First-principles data

compound	space group	system	method	remark	vibrational energy ħω of N in the fixed host (lowest of three modes) [meV]	vibrational energy ħω of N in the fixed host (middle of three modes) [meV]	vibrational energy ħω of N in the fixed host (highest of three modes) [meV]
ruthenia (RuO2)	P42/mnm	N trapped at a vacancy of Ru, N coordinated to 1 O, one O atom shifted from its own site onto the Ru sublattice	r2SCAN	run without spin, though r2SCAN would give the crystal moments	55	60	162